DFT results

## PbSrNF (space group R3m)
SevenNet-0 (machine-learned potential) results
remark: doubtful: it relaxed to a cell whose proportions differ from the given one's by over 8%
elastic constant C44: 1.01 GPa
Poisson's ratio (Hill average): 0.354

## AlB3N3P (space group P3m1)
GFN1-xTB (tight binding) results
volume: 8.6 Å³ per atom

## SnSiO4 (space group Cmmm), -3% biaxial strain in the (001) plane
PBEsol results
static permittivity: 13.4

## La₃Ni₁₃B₂ (space group P6/mmm)
PBE results
energy of formation: -0.37 eV per atom

## CoNiGeSi (space group Pmm2), (010) biaxial strain, ε = +1.2%
WC results
density of states within about 0.2 eV of the Fermi level: 0.561 states/eV per atom
mean Fermi velocity: 2.967 10⁵ m/s

## TaNbCo₄ (space group R3̄m)
PET-OMat-S (machine-learned potential) results
energy of formation: -0.19 eV per atom

## MoReS₂Te₂ (space group P3m1)
r²SCAN results
remark: doubtful: it includes the strain energy of another functional's geometry
energy of formation: -0.30 eV per atom

## V2Ni (space group Fm-3m)
PET-OMat-S (machine-learned potential) results
energy of formation: 0.45 eV per atom